Computed values

Q: What does DFT-PBEsol give for Zr2Ni (I4/mcm) (pressurized to 3 GPa)?
A: The phonon-limited in-plane resistivity ρ_ab at 300 K is 59.70 μΩ-cm, the c-axis ρ_e-ph at 300 K is 65.83 μΩ-cm and the mean free path of electrons at 300 K is 2.443 nm.